Relaxed structures from a DFT study of the reaction RhCl(CO)2* → Rh(CO)2* + Cl* on Rh(211) precovered with 7.5 O per nm²

They can include metastable forms and reference structures, such as a clean host or a free molecule. Learned potentials proposed many of the starting structures, and made any amorphous part.

A slab (O8Rh72), relaxed in rev-vdW-DF2 with the first 36 atoms held:
80
Lattice="10.4379 0 0 -2.0876 10.227 0 0 0 25" pbc="T T F"
Rh 9.394 0.852 6
Rh 7.307 2.557 6
Rh 5.219 4.261 6
Rh 3.131 5.966 6
Rh 1.044 7.67 6
Rh -1.044 9.375 6
Rh 3.479 0 6.778
Rh 1.392 1.704 6.778
Rh -0.696 3.409 6.778
Rh 7.654 5.114 6.778
Rh 5.567 6.818 6.778
Rh 3.479 8.523 6.778
Rh 5.915 0.852 7.556
Rh 3.827 2.557 7.556
Rh 1.74 4.261 7.556
Rh -0.348 5.966 7.556
Rh 8.002 7.67 7.556
Rh 5.915 9.375 7.556
Rh 0 0 8.334
Rh 8.35 1.704 8.334
Rh 6.263 3.409 8.334
Rh 4.175 5.114 8.334
Rh 2.088 6.818 8.334
Rh 0 8.523 8.334
Rh 2.436 0.852 9.112
Rh 0.348 2.557 9.112
Rh 8.698 4.261 9.112
Rh 6.611 5.966 9.112
Rh 4.523 7.67 9.112
Rh 2.436 9.375 9.112
Rh 6.959 0 9.89
Rh 4.871 1.704 9.89
Rh 2.783 3.409 9.89
Rh 0.696 5.114 9.89
Rh -1.392 6.818 9.89
Rh 6.959 8.523 9.89
Rh 5.217 4.257 10.64
Rh 3.13 5.966 10.615
Rh 1.04 7.667 10.642
Rh 9.389 0.847 10.652
Rh 7.301 2.551 10.661
Rh -1.039 9.369 10.653
Rh 1.392 1.684 11.404
Rh 9.734 3.404 11.388
Rh 7.642 5.111 11.39
Rh 5.568 6.802 11.416
Rh 3.46 8.511 11.419
Rh 1.389 10.221 11.408
Rh 5.909 0.839 12.199
Rh 3.817 2.545 12.184
Rh 1.731 4.228 12.177
Rh -0.375 5.941 12.188
Rh 7.989 7.681 12.186
Rh 5.912 9.37 12.201
Rh 8.295 1.676 13.015
Rh 6.197 3.375 13.032
Rh 4.156 5.136 12.999
Rh 2.108 6.785 12.99
Rh -0.015 8.48 13.017
Rh 8.338 10.177 13.009
Rh 4.479 7.609 13.669
Rh 6.54 5.978 13.796
Rh 2.445 9.29 13.786
Rh 0.38 2.632 13.866
Rh 8.71 4.307 13.866
Rh 2.473 0.87 14.085
Rh 0.735 5.172 14.429
Rh 2.809 3.581 14.481
Rh -1.288 6.796 14.493
O 0.608 0.828 14.638
Rh 4.924 1.744 14.568
O 9.002 2.532 14.643
Rh 6.956 8.512 14.64
Rh 4.914 10.2 14.647
O 6.865 4.227 14.666
O 0.673 9.201 14.7
O 5.288 0.003 15.458
O 7.488 6.847 15.463
O 3.243 2.077 15.575
O 6.515 10.062 15.594
